Simulation summary

| compound | space group | case | method | elastic strain energy [meV/atom] | average in-plane stress (tensile positive) [GPa] |
|---|---|---|---|---|---|
| Ba3HfTi2O9 | Pmm2, orthorhombic | (100) in-plane biaxial strain of -1.2% | PET-OMat-S (machine-learned potential) | 3.323 | -3.244 |